Simulation summary

Compound & Case & Method & Remark & Result \\
\hline
clean Ru(0001) & bis(ethylcyclopentadienyl)ruthenium adsorbed on a full inhibitor layer of 1,3-dimethylimidazol-2-ylidene (bound by IMe → C5H7N2* + ½ H2; 3.8 per nm²), simulation cell cross-section 1.57 nm² & transition-state theory on rev-vdW-DF2//r2SCAN+rVV10 & not checked against measurements; with estimated vibrations & log10 of the rate constant for non-dissociative desorption in s⁻¹ at 150 °C 12.5 \\
dried a-SiO$_{2}$ with strained, exposed Si sites and 1.4 free OH/nm² & Mo(CO)6 adsorbed, simulation cell cross-section 1.45 nm² & transition-state theory on rev-vdW-DF2//r2SCAN+rVV10 & not checked against measurements; one patch of a glass that a learned potential made; the slab has a lower form & log10 of the rate constant for non-dissociative desorption in s⁻¹ at 150 °C 12.3 \\
TiN(100) (clean surface) & tricarbonyl(trimethylenemethane)ruthenium adsorbed on a full inhibitor layer of acetylacetone (enol) (bound by Hacac → C5H7O2* + ½ H2; 3.4 per nm²), simulation cell cross-section 1.78 nm² & transition-state theory on optB88-vdW//r2SCAN+rVV10 & not checked against measurements; its electronic state is in doubt; with estimated vibrations & log10 of the rate constant for non-dissociative desorption in s⁻¹ at 150 °C 11.9; log10 of the rate constant for non-dissociative desorption in s⁻¹ at 250 °C 13.0 \\
bare Cu(111) & methoxo(methyl)bis(methylcyclopentadienyl)hafnium adsorbed on a full inhibitor layer of aniline (bound by aniline → C6H6N* + ½ H2; 5.4 per nm²), less one molecule per cell,, 1.48 nm² cell & transition-state theory on optB88-vdW//r2SCAN+rVV10 & not checked against measurements; with estimated vibrations & log10 of the rate constant for non-dissociative desorption in s⁻¹ at 150 °C 10.1; log10 of the rate constant for non-dissociative desorption in s⁻¹ at 250 °C 11.7; log10 of the rate constant for non-dissociative desorption in s⁻¹ at 350 °C 12.9 \\
amorphous Si$_{3}$N$_{4}$ with 4.3×10¹⁴ cm⁻² NH$_{2}$ and 4.3×10¹⁴ cm⁻² NH & HfCl4 adsorbed on a full inhibitor layer of benzenethiol (bound by PhSH + NH2* → C6H5S* + NH3; 3.4 per nm²), simulation cell cross-section 1.16 nm² & transition-state theory on optB88-vdW//r2SCAN+rVV10 & not checked against measurements; one patch of a glass that a learned potential made; the slab has a lower form; with estimated vibrations & log10 of the rate constant for non-dissociative desorption in s⁻¹ at 150 °C 10.8; log10 of the rate constant for non-dissociative desorption in s⁻¹ at 250 °C 11.9; log10 of the rate constant for non-dissociative desorption in s⁻¹ at 350 °C 12.6 \\
AlN(0001) with 3/4 ML NH$_{2}$ and 1/4 ML NH$_{3}$ on the top-layer Al atoms & Mo(CO)6 adsorbed, simulation cell cross-section 1.00 nm² & transition-state theory on r2SCAN+rVV10 & not checked against measurements; the polar slab has an unscreened field & log10 of the rate constant for non-dissociative desorption in s⁻¹ at 150 °C 12.4 \\
clean W(110) & Mo(CO)6 adsorbed on a full inhibitor layer of thiophene (bound by thiophene → C4H4S*; 2.7 per nm²), less one molecule per cell,, simulation cell cross-section 1.48 nm² & transition-state theory on rev-vdW-DF2//r2SCAN+rVV10 & not checked against measurements; with estimated vibrations & log10 of the rate constant for non-dissociative desorption in s⁻¹ at 150 °C 12.2 \\
bare Mo(110) & Mo(CO)6 adsorbed on a full inhibitor layer of 1-octanethiol (bound by OctSH → C8H17S* + ½ H2; 5.9 per nm²), less one molecule per cell,, 1.54 nm² cell & transition-state theory on r2SCAN+rVV10 & not checked against measurements; the reference layer relaxed to a lower form; with estimated vibrations & log10 of the rate constant for non-dissociative desorption in s⁻¹ at 150 °C 12.6 \\
amorphous Ta2O5 with 4.7 OH per nm² & tricarbonyl(trimethylenemethane)ruthenium adsorbed on a full inhibitor layer of (dimethylamino)trimethylsilane (bound by SiMe3(NMe2) + H* → SiC3H9* + C2H7N; 3.9 per nm²), less one molecule per cell,, 1.27 nm² cell & transition-state theory on ωB97M-V//r2SCAN+rVV10 & not checked against measurements; one patch of a glass that a learned potential made; the slab has a lower form; with estimated vibrations & log10 of the rate constant for non-dissociative desorption in s⁻¹ at 150 °C 12.7 \\
Si(100)-(2×1), with one H on each dimer atom & dicarbonyl(methylcyclopentadienyl)(nitrosyl)molybdenum adsorbed, 1.18 nm² cell & transition-state theory on rev-vdW-DF2//r2SCAN+rVV10 & not checked against measurements & log10 of the rate constant for non-dissociative desorption in s⁻¹ at 150 °C 12.7 \\
amorphous Al2O3 with 7.2 OH per nm² & bis(tert-butylimido)bis(dimethylamido)molybdenum adsorbed on a full inhibitor layer of acetylacetone (enol) (bound by Hacac + OH* → C5H7O2* + H2O; 3.6 per nm²), 1.11 nm² cell & transition-state theory on optB88-vdW//r2SCAN+rVV10 & not checked against measurements; crowded by its periodic images; one patch of a glass that a learned potential made; the slab has a lower form; with estimated vibrations & log10 of the rate constant for non-dissociative desorption in s⁻¹ at 150 °C 7.0; log10 of the rate constant for non-dissociative desorption in s⁻¹ at 250 °C 9.5; log10 of the rate constant for non-dissociative desorption in s⁻¹ at 350 °C 11.1 \\
amorphous HfO$_{2}$ slab terminated by 6.7 F per nm² & full inhibitor layer of aniline (bound by aniline → aniline*), surface cell area 1.19 nm², 3.3 molecules nm⁻² & transition-state theory on HSE06-D3(BJ)//r2SCAN+rVV10 & r2SCAN+rVV10 missed its lab check on layers' densities and losses; one patch of a glass that a learned potential made; the slab has a lower form & log10 of the rate constant for non-dissociative desorption in s⁻¹ at 150 °C 5.6; log10 of the rate constant for non-dissociative desorption in s⁻¹ at 250 °C 7.9; log10 of the rate constant for non-dissociative desorption in s⁻¹ at 350 °C 9.5; log10 of the rate constant for non-dissociative desorption in s⁻¹ at 450 °C 10.5 \\
amorphous Si$_{2}$N$_{2}$O slab bearing NH$_{2}$ (1.7 nm⁻²), OH (3.4 nm⁻²) and NH (3.4 nm⁻²) & SiHCl3 adsorbed, simulation cell cross-section 1.18 nm² & transition-state theory on HSE06-D3(BJ)//r2SCAN+rVV10 & not checked against measurements; includes a surface proton's move; one patch of a glass that a learned potential made; the slab has a lower form & log10 of the rate constant for non-dissociative desorption in s⁻¹ at 150 °C 11.5; log10 of the rate constant for non-dissociative desorption in s⁻¹ at 250 °C 12.8 \\
amorphous TiO$_{2}$ with 4.1 OH/nm² & HfCl4 adsorbed on a full inhibitor layer of (dimethylamino)trimethylsilane (bound by SiMe3(NMe2) + H* → SiC3H9* + C2H7N; 3.4 per nm²), simulation cell cross-section 1.46 nm² & transition-state theory on optB88-vdW//r2SCAN+rVV10 & not checked against measurements; it binds more strongly between the inhibitors; one patch of a glass that a learned potential made; rates may be too high at low temperature; with estimated vibrations & log10 of the rate constant for non-dissociative desorption in s⁻¹ at 150 °C 10.6; log10 of the rate constant for non-dissociative desorption in s⁻¹ at 250 °C 11.8; log10 of the rate constant for non-dissociative desorption in s⁻¹ at 350 °C 12.5 \\
H-terminated Si$_{0.5}$Ge$_{0.5}$(100)-(2×1) (one H per dimer atom) & aniline adsorbed, simulation cell cross-section 1.22 nm² & transition-state theory on optB88-vdW//r2SCAN+rVV10 & not checked against measurements; one random arrangement of the alloy & log10 of the rate constant for non-dissociative desorption in s⁻¹ at 150 °C 11.3; log10 of the rate constant for non-dissociative desorption in s⁻¹ at 250 °C 12.3; log10 of the rate constant for non-dissociative desorption in s⁻¹ at 350 °C 12.9 \\